Computed values

## NaCa2N (P6_3/mmc)
DFT (LDA) results
crystal density: 1.97 g/cm3
N(EF): 0.35 per eV per atom

## FeN (F-43m)
DFT (r2SCAN) results
crystal density: 5.30 g/cm3
energy relative to the most stable decomposition products: -106 meV per atom
atomisation energy per atom: 4.88 eV atom⁻¹

## MgCuAs (P4/nmm)
DFT (r2SCAN) results
crystal density: 5.50 g/cm3
energy relative to the most stable decomposition products: 22 meV per atom
atomisation energy per atom: 3.25 eV atom⁻¹

## MoRuGe (Pnma)
DFT (r2SCAN) results
crystal density: 10.08 g/cm3
energy relative to the most stable decomposition products: 121 meV per atom
atomisation energy per atom: 5.35 eV atom⁻¹
N(EF): 0.61 per eV per atom

## Fr2YAcS4 (R-3m)
DFT (r2SCAN) results
crystal density: 5.57 g/cm3

## SrTh(PO4)2 (P-1)
DFT (r2SCAN) results
crystal density: 5.62 g/cm3
energy relative to the most stable decomposition products: -54 meV per atom
atomisation energy per atom: 6.33 eV atom⁻¹

## NaBaBr3 (Pnma)
DFT (r2SCAN) results
crystal density: 4.10 g/cm3
energy relative to the most stable decomposition products: 18 meV per atom
atomisation energy per atom: 3.65 eV atom⁻¹

## NaVN2 (R-3m)
r2SCAN+rVV10 results
crystal density: 4.20 g/cm3
atomisation energy per atom: 4.71 eV atom⁻¹

## Sn2Sb2Te5 (R-3m)
r2SCAN+rVV10 results
crystal density: 6.31 g/cm3
energy relative to the most stable decomposition products: 6 meV per atom
atomisation energy per atom: 2.98 eV atom⁻¹

## AgAuF2 (I-42d)
DFT (r2SCAN) results
crystal density: 9.64 g/cm3
energy relative to the most stable decomposition products: 303 meV per atom
atomisation energy per atom: 2.74 eV atom⁻¹
N(EF): 0.37 per eV per atom

## CaAlSiO4(OH) (P2_12_12_1)
DFT (r2SCAN) results
crystal density: 3.43 g/cm3
energy relative to the most stable decomposition products: -1 meV per atom
atomisation energy per atom: 5.93 eV atom⁻¹
experiment: density 3.42 g/cm³ (vuagnatite, calculated from X-ray cell)

## Cs2KBiCl6 (Fm-3m)
r2SCAN+rVV10 results
crystal density: 3.43 g/cm3
energy relative to the most stable decomposition products: 24 meV per atom
atomisation energy per atom: 3.23 eV atom⁻¹

## Sc3BN (Imm2)
DFT (r2SCAN) results
crystal density: 3.36 g/cm3
energy relative to the most stable decomposition products: 237 meV per atom
atomisation energy per atom: 5.53 eV atom⁻¹
N(EF): 0.39 per eV per atom

## Sr2MgMoN4 (Pnma)
DFT (PBEsol) results
crystal density: 4.89 g/cm3

## ThSb2 (thorium diantimonide) (P4/nmm)
r2SCAN+rVV10 results
crystal density: 8.94 g/cm3
energy relative to the most stable decomposition products: -65 meV per atom
atomisation energy per atom: 4.91 eV atom⁻¹
N(EF): 0.34 per eV per atom

## LiIn2 (I4/mmm)
DFT (r2SCAN) results
crystal density: 5.91 g/cm3
atomisation energy per atom: 2.36 eV atom⁻¹
N(EF): 0.251 per eV per atom